tetragonal In-Sn compound InSn2 (001) in I4/mmm, 7.4 Å film by HSE06 hybrid DFT → computed VBM–CBM gap 0.00 eV
tetragonal Hf-Zr-Ag compound HfZr2Ag (110) in P4/mmm, 11.1 Å film by r2SCAN+D3(BJ)-ATM → computed VBM–CBM gap 0.00 eV